Simulation summary

MgPd2Sb in Fm-3m by DFT (r2SCAN) -> total magnetic moment per atom 0.00 μ_B/atom
BaOs2B2 in Fddd by DFT (r2SCAN) -> total magnetic moment per atom 0.00 μ_B/atom
CsNaRu3As3 in P4mm by r2SCAN+rVV10 -> total magnetic moment per atom 0.00 μ_B/atom
LuPtGa in Pnma by DFT (r2SCAN) -> total magnetic moment per atom 0.00 μ_B/atom
LiNiSn2 in Fm-3m by r2SCAN+rVV10 -> total magnetic moment per atom 0.00 μ_B/atom
Mg2ZnCl6 in Cm by DFT (r2SCAN) -> total magnetic moment per atom 0.00 μ_B/atom
Ca2PtGe in Amm2 by DFT (r2SCAN) -> total magnetic moment per atom 0.00 μ_B/atom
CaRhGe in P4/nmm by DFT (PBEsol) -> total magnetic moment per atom 0.00 μ_B/atom
Ag4O(SeO4) in I-4 by DFT (r2SCAN) -> total magnetic moment per atom 0.00 μ_B/atom
Li2ZrPtSb2 in P-4m2 by r2SCAN+rVV10 -> total magnetic moment per atom 0.00 μ_B/atom
Ca2MgZn2 in P4/mbm by DFT (r2SCAN) -> total magnetic moment per atom 0.00 μ_B/atom
NaAgSc2O4 in P-3m1 by hybrid DFT (HSE06) -> total magnetic moment per atom 0.00 μ_B/atom
RbNaAl2Si2 in P4/nmm by DFT (r2SCAN) -> total magnetic moment per atom 0.00 μ_B/atom
Ba3Te2O9 in P63/mmc by DFT (r2SCAN) -> total magnetic moment per atom 0.00 μ_B/atom
Ag4BrCl3 in Pm-3m by r2SCAN+rVV10 -> total magnetic moment per atom 0.00 μ_B/atom
scheelite-type NaBiW2O8 in I-4 by r2SCAN+rVV10 -> total magnetic moment per atom 0.00 μ_B/atom
Sb2O3 in Pccn by DFT (r2SCAN) -> total magnetic moment per atom 0.00 μ_B/atom
SmCdSn in Pnma by DFT (PBEsol) (remark: 4f moments left out) -> total magnetic moment per atom 0.00 μ_B/atom
Zr2SnC MAX phase by r2SCAN+rVV10 -> total magnetic moment per atom 0.00 μ_B/atom
Rb8Nb2O9 in P-1 by DFT (r2SCAN) -> total magnetic moment per atom 0.00 μ_B/atom
LaB3O6 in Pca21 by DFT (r2SCAN) -> total magnetic moment per atom 0.00 μ_B/atom
Ti3NiCu2 in P4/mmm by DFT (r2SCAN) -> total magnetic moment per atom 0.57 μ_B/atom
BaCaSiS4 in Pnma by DFT (PBEsol) -> total magnetic moment per atom 0.00 μ_B/atom
BaZn2O3 in Cmc21 by DFT (r2SCAN) -> total magnetic moment per atom 0.00 μ_B/atom
LaIrAs in I41md by DFT (r2SCAN) -> total magnetic moment per atom 0.00 μ_B/atom
distorted perovskite CaHfS3 by DFT (r2SCAN) -> total magnetic moment per atom 0.00 μ_B/atom
AgCdSb2O7 in Imma by DFT (r2SCAN) -> total magnetic moment per atom 0.00 μ_B/atom
CaYPd6 in P63/mmc by DFT (r2SCAN) -> total magnetic moment per atom 0.00 μ_B/atom
NaMg2Zr2C in P-3m1 by DFT (r2SCAN) -> total magnetic moment per atom 0.00 μ_B/atom
Na6AuSc5O12 in P-1 by DFT (r2SCAN) -> total magnetic moment per atom 0.00 μ_B/atom
Ni3Sb in Pmmn by DFT (PBEsol) -> total magnetic moment per atom 0.00 μ_B/atom
ThAl4 in I4/mmm by DFT (r2SCAN) -> total magnetic moment per atom 0.00 μ_B/atom